r2SCAN predicts that K₂LaO₄Y (P2/m) ([010]–[001] shear strain: +2.25%) has a mean distance to the nearest neighbour of 2.454 Å, a shortest distance from La to its first shell of neighbours of 2.426 Å and a longest distance from La to its first shell of neighbours of 2.446 Å.

PBEsol gives LiSSbSe (Pm) ([001]–[010] shear strain: +3%) a mean distance to the nearest neighbour of 2.545 Å, a shortest distance from Sb to its first shell of neighbours of 2.387 Å and a longest distance from Sb to its first shell of neighbours of 2.387 Å.

r2SCAN predicts that Al₃AuRu₂ (P4/mmm) (at the lattice parameters of Ru₂CuAl₃) has a mean distance to the nearest neighbour of 2.531 Å and a mean distance from the Au site to its 14 nearest neighbours of 2.810 Å.

r2SCAN gives Ga₂MnV (F4̄3m) (at the lattice parameters of VMnAl₂) (remark: doubtful) a mean distance to the nearest neighbour of 2.545 Å and a mean distance from the Ga site to its 8 nearest neighbours of 2.545 Å.

rVV10 predicts that Br₂O₂SmY (Imma) (+1% (001) biaxial strain, out-of-plane dimension fixed) has a mean distance to the nearest neighbour of 2.586 Å, a shortest distance from Sm to its first shell of neighbours of 2.332 Å and a longest distance from Sm to its first shell of neighbours of 2.332 Å.

r2SCAN predicts that AuPtSrZn (R3m) (at the lattice parameters of SrPtCuZn) has a mean distance to the nearest neighbour of 2.731 Å and a mean distance from the Au site to its 7 nearest neighbours of 2.794 Å.

r2SCAN gives tetragonal O₃W (P4/ncc) (uniaxial strain ∥ [110]: +3%, transverse dimensions constant) a mean distance to the nearest neighbour of 1.822 Å, a shortest distance from O to its first shell of neighbours of 1.740 Å and a longest distance from O to its first shell of neighbours of 1.930 Å.

r2SCAN predicts that Ag₂Au₃In (P6̄m2) ([112̄0]–[0001] shear strain: +0.75%) has a mean distance to the nearest neighbour of 2.889 Å, a shortest distance from In to its first shell of neighbours of 2.969 Å and a longest distance from In to its first shell of neighbours of 3.003 Å.

r2SCAN gives Ge₄MoZr (Cmmm) (at the lattice parameters of WMoGe₄) a mean distance to the nearest neighbour of 2.714 Å and a mean distance from the Zr site to its 10 nearest neighbours of 2.718 Å.

r2SCAN predicts that Pt₃RhZn₄ (P4/mmm) ([100]–[001] shear strain: +1.5%) has a mean distance to the nearest neighbour of 2.595 Å, a shortest distance from Zn to its first shell of neighbours of 2.587 Å and a longest distance from Zn to its first shell of neighbours of 3.085 Å.

r2SCAN predicts that MgO₂Zn (P4/mmm) (uniaxial strain ∥ [110]: +1%, transverse dimensions constant) has a mean distance to the nearest neighbour of 2.117 Å, a shortest distance from O to its first shell of neighbours of 2.117 Å and a longest distance from O to its first shell of neighbours of 2.143 Å.

r2SCAN gives CNTaTi (P6̄m2) (at the lattice parameters of TaWCN) a mean distance to the nearest neighbour of 2.201 Å and a mean distance from the Ti site to its 6 nearest neighbours of 2.200 Å.

r2SCAN gives PSTi (P4/nmm) (at the lattice parameters of ZrPS) a mean distance to the nearest neighbour of 2.620 Å and a mean distance from the Ti site to its 9 nearest neighbours of 2.714 Å.

r2SCAN gives PbVZr (I4/mmm) (at the lattice parameters of ZrVSb) a mean distance to the nearest neighbour of 2.821 Å and a mean distance from the Pb site to its 9 nearest neighbours of 2.845 Å.

r2SCAN gives C₂V₂Zr (R3̄m) (at the lattice parameters of TaV₂C₂) a mean distance to the nearest neighbour of 2.056 Å and a mean distance from the Zr site to its 6 nearest neighbours of 2.280 Å.

r2SCAN predicts that NbSiTi (I4/mmm) (at the lattice parameters of HfTiSi) has a mean distance to the nearest neighbour of 2.694 Å and a mean distance from the Nb site to its 5 nearest neighbours of 2.728 Å.

PBEsol predicts that MgPt₄Y (F4̄3m) (at the lattice parameters of MgYNi₄) has a mean distance to the nearest neighbour of 2.575 Å and a mean distance from the Pt site to its 6 nearest neighbours of 2.441 Å.

r2SCAN predicts that AlCaGaLa (F4̄3m) (at the lattice parameters of CaMgLaGa) has a mean distance to the nearest neighbour of 3.306 Å and a mean distance from the Al site to its 8 nearest neighbours of 3.306 Å.

r2SCAN gives FH₃K₂Mg (Immm) (+2% (001) biaxial strain, out-of-plane dimension fixed) a mean distance to the nearest neighbour of 2.232 Å, a shortest distance from K to its first shell of neighbours of 2.782 Å and a longest distance from K to its first shell of neighbours of 2.901 Å.

r2SCAN gives Al₄GaNi (P4/mmm) (at the lattice parameters of NiAl₄Si) a mean distance to the nearest neighbour of 2.456 Å and a mean distance from the Ga site to its 8 nearest neighbours of 2.605 Å.

r2SCAN predicts that Cu₃S₂SbTe₂ (Cmm2) (at the lattice parameters of Cu₃VS₂Te₂) has a mean distance to the nearest neighbour of 2.454 Å and a mean distance from the Sb site to its 2 nearest neighbours of 2.480 Å.

HSE06 gives AlGaIn₂P₄ (Pm) (uniaxial strain ∥ [010]: -3%, transverse dimensions constant) a mean distance to the nearest neighbour of 2.390 Å, a shortest distance from Al to its first shell of neighbours of 2.341 Å and a longest distance from Al to its first shell of neighbours of 2.417 Å.

r2SCAN gives CdSnP2 (I-42d) (on the lattice of ZnSnP2) a mean distance to the nearest neighbour of 2.443 Å and a mean distance from the Cd site to its 4 nearest neighbours of 2.460 Å.

r2SCAN predicts that ZrTiHf2O8 (Immm) (on the lattice of ZrTiGe2O8) has a mean distance to the nearest neighbour of 1.930 Å and a mean distance from the Hf site to its 6 nearest neighbours of 1.991 Å.

r2SCAN+D3(BJ) gives Hf₃Te₂ (I4/mmm) (uniaxial strain ∥ [100]: +4.5%, transverse dimensions constant) a mean distance to the nearest neighbour of 2.965 Å, a shortest distance from Hf to its first shell of neighbours of 2.961 Å and a longest distance from Hf to its first shell of neighbours of 3.848 Å.

r2SCAN gives Bi₂O₂Te (I4/mmm) (+1.6% (001) biaxial strain, out-of-plane dimension fixed) a mean distance to the nearest neighbour of 2.584 Å, a shortest distance from O to its first shell of neighbours of 2.358 Å and a longest distance from O to its first shell of neighbours of 2.358 Å.

r2SCAN predicts that ZnCd2 (Fm-3m) (on the lattice of ZnSn2) has a mean distance to the nearest neighbour of 2.895 Å and a mean distance from the Cd site to its 4 nearest neighbours of 2.895 Å.

r2SCAN predicts that HfRu₂Ti (P4/mmm) (at the lattice parameters of HfRu₂In) has a mean distance to the nearest neighbour of 2.777 Å and a mean distance from the Ti site to its 8 nearest neighbours of 2.777 Å.

r2SCAN+D3(BJ) gives BrCl₃Sb₄Se₄ (P3m1) (uniaxial strain ∥ [11̄00]: -3.6%, transverse dimensions constant) a mean distance to the nearest neighbour of 2.777 Å, a shortest distance from Sb to its first shell of neighbours of 2.718 Å and a longest distance from Sb to its first shell of neighbours of 3.004 Å.

HSE06+D3 gives AuS (C2/m) (-2.25% (100) biaxial strain, out-of-plane dimension fixed) a mean distance to the nearest neighbour of 2.303 Å, a shortest distance from Au to its first shell of neighbours of 2.290 Å and a longest distance from Au to its first shell of neighbours of 2.341 Å.

r2SCAN predicts that Ag₄AlSc (F4̄3m) (at the lattice parameters of ScCu₄Al) has a mean distance to the nearest neighbour of 2.575 Å and a mean distance from the Ag site to its 6 nearest neighbours of 2.437 Å.

HSE06 predicts that Ge₃S₂Sn₂Te₃ (Cm) (uniaxial strain ∥ [100]: +1%, transverse dimensions constant) has a mean distance to the nearest neighbour of 2.673 Å and a shortest distance from Ge to its first shell of neighbours of 2.443 Å.